a calculation of effective masses (r2SCAN on HSE06's structure, without spin-orbit coupling) gives LiSiCN3 (space group P3m1) a minimum eigenvalue of the hole effective-mass tensor of 2.06 m_0, a splitting between the top two valence bands at the VBM of 0.00 eV, a smallest r2SCAN-calculated vertical energy difference between the electron band and the next band near the CB edge of 2.21 eV and a minimum splitting between the top two valence bands near the VBM of 0.00 eV.

a calculation of effective masses (r2SCAN on HSE06's structure, without spin-orbit coupling) predicts that cubic WMgPb2O6 has a minimum eigenvalue of the hole effective-mass tensor of 0.53 m_0, a maximum eigenvalue of the hole effective-mass tensor of 0.53 m_0, a splitting between the top two valence bands at the VBM of 0.21 eV, a minimum interband spacing to the next-higher band over near-edge electron states of 0.00 eV, a minimum splitting between the top two valence bands near the VBM of 0.12 eV and an average effective mass of the heavier carrier (r2SCAN) of 1.23 m_0.

a calculation of effective masses (r2SCAN on HSE06's structure, without spin-orbit coupling) gives ordered SnSe0.5S0.5 (space group Pmc2_1) a minimum eigenvalue of the hole effective-mass tensor of 0.32 m_0, a maximum eigenvalue of the hole effective-mass tensor of 1.10 m_0, a splitting between the top two valence bands at the VBM of 0.54 eV, a minimum interband spacing to the next-higher band over near-edge electron states of 0.49 eV, a minimum splitting between the top two valence bands near the VBM of 0.27 eV and an energy of the lowest opposite-spin conduction state above the conduction band minimum of 0.00 eV.

a calculation of effective masses (r2SCAN on HSE06's structure, without spin-orbit coupling) predicts that Cd3SiO5 (space group R3m) has a minimum eigenvalue of the hole effective-mass tensor of 4.63 m_0, a maximum eigenvalue of the hole effective-mass tensor of 9.26 m_0, a splitting between the top two valence bands at the VBM of 0.03 eV, a minimum interband spacing to the next-higher band over near-edge electron states of 4.11 eV and a minimum splitting between the top two valence bands near the VBM of 0.00 eV.